{"formula": "HfNiSi2", "sg": "#31", "case": "lattice parameters set to NiPtSi2 values", "xc": "HISS+SOC", "calculated energy gap [eV]": 0.00}
{"formula": "WSnS2Se2", "sg": "#160", "xc": "rev-vdW-DF2", "calculated energy gap [eV]": 0.00}
{"formula": "Sn3PtS8", "sg": "#164", "xc": "rev-vdW-DF2", "calculated energy gap [eV]": 0.63}
{"formula": "Y3InS6", "sg": "Cmc21", "xc": "HSE06", "calculated energy gap [eV]": 3.08}
{"formula": "AgTl5", "sg": "#140", "xc": "HSE06", "calculated energy gap [eV]": 0.00}
{"formula": "Mg4Nb2S9", "sg": "#176", "xc": "PBEsol", "calculated energy gap [eV]": 1.49}
{"formula": "Y5ScRh3Pd3", "sg": "#44", "xc": "HISS", "calculated energy gap [eV]": 0.00}
{"formula": "TaNbInB", "sg": "#164", "xc": "LDA", "calculated energy gap [eV]": 0.00}
{"formula": "Cu3IrCd8", "sg": "Pm-3m", "case": "on the lattice of Cu3IrIn8", "xc": "HSE06", "calculated energy gap [eV]": 0.00}
{"formula": "MnCo2Ni9", "sg": "#139", "case": "I4/mmm chemical order, 56% hetero-pairs", "xc": "PBEsol+DMFT", "calculated energy gap [eV]": 0.00}
{"formula": "Nb2C", "sg": "#164", "xc": "LAK", "calculated energy gap [eV]": 0.00, "expt.": "NbC0.5 (alloy, orthorhombic): band gap = 0 eV (a metal, no gap)"}
{"formula": "Hg2CuTi-type Ti2FeGa", "xc": "PBEsol", "calculated energy gap [eV]": 0.00}
{"formula": "HfMoSi", "sg": "Pnma", "xc": "HLE17", "calculated energy gap [eV]": 0.00}
{"formula": "CrFe2Si3", "sg": "#65", "xc": "HSE12s", "calculated energy gap [eV]": 0.00}
{"formula": "CoCl3", "sg": "C2/m", "xc": "DD-RSH-CAM", "calculated energy gap [eV]": 4.36}
{"formula": "W2S3Se", "sg": "R3m", "case": "-3.6% biaxial strain in the (0001) plane", "xc": "rVV10", "calculated energy gap [eV]": 0.87}
{"formula": "Mn3Ge", "sg": "#223", "xc": "LDA (VWN)", "calculated energy gap [eV]": 0.00, "expt.": "Mn3Ge (phase not stated): band gap = 0 eV (a metal, no gap)"}
{"formula": "In3Ga2NSb4", "sg": "Imm2", "xc": "HSE06", "calculated energy gap [eV]": 0.00}
{"formula": "Mn5Ga2Ge", "sg": "#119", "case": "(001)-plane biaxial strain: -2%", "xc": "PBEsol", "remark": "not the ground state", "calculated energy gap [eV]": 0.00}
{"formula": "Ir3NiSi2", "sg": "#115", "xc": "PBEsol+DMFT", "calculated energy gap [eV]": 0.00}
{"formula": "Cu2GeTe3", "sg": "#44", "case": "P = 2 GPa", "xc": "PBEsol", "calculated energy gap [eV]": 0.00}
{"formula": "Sc3IrO6", "sg": "#148", "case": "(0001)-plane biaxial strain: +1%", "xc": "HSE06", "calculated energy gap [eV]": 3.84}
{"formula": "Hf2ZrSnSe8", "sg": "C2/m", "xc": "HSE06", "calculated energy gap [eV]": 0.00}
{"formula": "Ca2SnO4", "sg": "I4/mmm", "case": "at 16 GPa", "xc": "DD-RSH-CAM", "calculated energy gap [eV]": 6.91, "expt.": "Ca2SnO4 (Pbam) at ambient pressure: band gap = 5.05 eV"}